Within DFT-r2SCAN, cubic scandium diiodide in Fm$\bar{3}$m is found to have a calculated band gap of 0.00 eV. Within DFT-HSE06, rhombohedral BiFeLaO$_{6}$Sc in R3 (+2.4% equibiaxial strain in (0001)) is found to have a calculated band gap of 3.35 eV.